DFT results

Hf2Ge (space group I4/mcm), [110] axis strained uniaxially by +1.5% by DFT-r2SCAN -> mean lateral strain ε_lat -0.352 %
TiW2Al5 (space group P4/mmm), +0.5% uniaxial strain along [110] by DFT-r2SCAN -> mean lateral strain ε_lat -0.122 %
Ta2WB6 (space group R-3m), -1% uniaxial strain along [11-20] by DFT-r2SCAN -> mean lateral strain ε_lat 0.281 %
Zr3O (space group R-3c), +1.5% uniaxial strain along [11-20] by DFT-r2SCAN -> mean lateral strain ε_lat -0.478 %
Ga2ZnV (space group I-4m2), [001] axis strained uniaxially by -1.2% by DFT-r2SCAN -> mean lateral strain ε_lat 0.211 %
Pb2ZnFeO6 (space group R3), [0001] axis strained uniaxially by +3% by DFT-r2SCAN -> mean lateral strain ε_lat -0.935 %
1T-NbTe2, [11-20] axis strained uniaxially by -0.8% by r2SCAN+D3(BJ) -> mean lateral strain ε_lat 0.216 %
Al3In2N3P2 (space group R3m), [0001] axis strained uniaxially by +1.5% by DFT-r2SCAN -> mean lateral strain ε_lat -0.398 %
BaCuAg2In (space group I4mm), +1.5% uniaxial strain along [001] by DFT-r2SCAN -> mean lateral strain ε_lat -0.573 %
ordered TiIn0.8Ga0.2 (space group P4/mmm), [110] axis strained uniaxially by +3% by DFT-r2SCAN -> mean lateral strain ε_lat -0.892 %
Ir3Ca5S12 (space group P-62m), [1-100] axis strained uniaxially by +0.8% by DFT-r2SCAN -> mean lateral strain ε_lat -0.287 %
MoZr2Mg (space group P4/mmm), [001] axis strained uniaxially by +2.25% by DFT-r2SCAN -> mean lateral strain ε_lat -0.547 %
ordered Cd0.75Zn0.25S0.75Te0.25 (space group P3m1), [11-20] axis strained uniaxially by +1% by DFT-r2SCAN -> mean lateral strain ε_lat -0.339 %
Ni2Au7 (space group P-31m), [1-100] axis strained uniaxially by -1% by DFT-r2SCAN -> mean lateral strain ε_lat 0.420 %
tetragonal TiCaO3 perovskite, [110] axis strained uniaxially by -0.75% by DFT-HSE06 -> mean lateral strain ε_lat 0.149 %
delafossite AlAgO2 (space group R-3m), [1-100] axis strained uniaxially by -1.6% by DFT-HSE06 -> mean lateral strain ε_lat 0.302 %